Calculated properties

| Formula | Space group | Case | Functional | Remark | Result |
|---|---|---|---|---|---|
| Y2MnCo | R3m | - | r²SCAN+rVV10 | - | layer thickness between outermost nuclei 3.70 Å; layer strain when freed 0.8 %; layer spacing in the crystal 7.08 Å; shortest contact between layers 3.91 Å |
| SrZnF4 | I41/a | Li on Sr's site | HSE | - | transition level above valence band (+1/0) 0.61 eV; transition level below conduction band (+1/0) 7.00 eV; transition level above valence band (0/-1) 0.89 eV; transition level below conduction band (0/-1) 6.71 eV |
| CaNiIn5 | #123 | (001) face, terminated by 2 In over Ni and, on the other side, terminated by CaIn over 2 In | r²SCAN | - | mean surface energy 0.63 J/m²; mean tensile surface stress averaged over directions 1.7 N/m |
| Mg2In2Se5 | #164 | praseodymium replacing indium | HSE | 4f levels left out | transition level above valence band (+2/0) 0.16 eV; transition level below conduction band (+2/0) 1.29 eV |
| cubic perovskite SrMnO3 | - | (110) face, terminated by half a plane of O over SrMnO, from the bulk band edges | r²SCAN+U | - | ionization potential 6.5 eV |
| Ga2TeSe2 | #109 | fluorine replacing tellurium | r²SCAN+rVV10 with HSE06 band edges | - | emission width at 300 K (hole capture at charge -1) 0.44 eV |
| wurtzite GaN | - | beryllium replacing gallium complexed with the nitrogen vacancy | HSE | - | binding energy (positive if they attract) (Fermi level at the valence band's top) 1.99 eV; binding energy (positive if they attract) (Fermi level at mid-gap) 1.25 eV; binding energy (positive if they attract) (Fermi level at the conduction band's bottom) 1.14 eV; binding energy (positive if they attract) (between neutral defects) 3.93 eV |
| Cu2S | #96 | magnesium replacing copper | r²SCAN with HSE06 band edges | - | transition level above valence band (+1/0) 1.72 eV; transition level below conduction band (+1/0) 0.02 eV |
| Nb2O2(Se2O5)(SeO3)2 | Pc | interstitial O | r²SCAN with HSE06 band edges | further charges may be stable | transition level above valence band (0/-2) 2.15 eV; transition level below conduction band (0/-2) 1.56 eV |
| cubic Dy2O3 | - | molybdenum interstitial | HSE | further charges may be stable | emission width at 300 K (hole capture at charge +2) 0.61 eV |
| CuSe2Cl | #14 | - | r²SCAN+rVV10 | - | nearest neighbours (Cu–Cl) 2.29 Å; nearest neighbours (Se–Se) 2.30 Å |
| MgCd4S5 | #82 | neutral magnesium vacancy, magnesium-rich environment | r²SCAN+rVV10 | - | formation energy 6.0 eV |